First-principles data

Y3HfN4 (Cmmm) / MS-PBEl / mean atomic volume 13.7 Å³ per atom
trigonal SrCu₂Se₂ (P-3m1) / MACE-MPA-0+D3(BJ) (machine-learned potential) / mean atomic volume 20.5 Å³ per atom
Y3MoO6 (R-3) / r2SCAN (remark: doubtful: it includes the strain energy of another functional's geometry) / formation energy -3.25 eV per atom
monoclinic PdCo₂Fe₂Ni₂ (Pm), Pm-type order, 42% pairs of dissimilar atoms / MACE-MPA-0 (machine-learned potential) / mean atomic volume 12.1 Å³ per atom